Computed values

Task: estimate the r2SCAN+rVV10 result for a free-standing (111) film of 5 cation layers cut from cubic (Fm-3m) ZrO2 (with 2 × (O replaced by NH) on each face per 45 Å² cell) (remark: not checked against measurements; the film left that phase as it relaxed, and what it became depends on the search; the bare film was held to its symmetry).
Answer: surface functionalization energy per O replaced by NH (from the bare film, reactant NH3, byproduct H2O, negative if downhill) 0.845 eV

Q: What does PBEsol on r2SCAN+rVV10 geometries give for an isolated slab with 8 metal-atom layers built from bulk ferroelectric Pca21 HfO2 in the (011) orientation (polar axis ∥ c, 3 O_ads (peroxide)/37 Å² on each face) (remark: not checked against measurements; includes the effect of the field from its faces' net charge; the bare film is only metastable)?
A: The oxygen adsorption energy E_ads per adatom in the peroxo configuration, with respect to the clean film and O2 (exothermic if negative) is 0.343 eV.

Q: What does HSE06 on r2SCAN+rVV10 geometries give for an isolated slab with 4 metal-atom layers built from bulk ferroelectric Pca21 Hf0.5Zr0.5O2 in the (101) orientation (polar axis along c, alternating Hf and Zr planes, 3 H2O adsorbed on each surface and 1 H⁺ transferred from the positive to the negative surface per 37 Å² cell) (remark: not checked against measurements; the bare film is only metastable)?
A: The H2O uptake energy per cell with respect to the clean slab (negative values favor uptake) is -7.959 eV.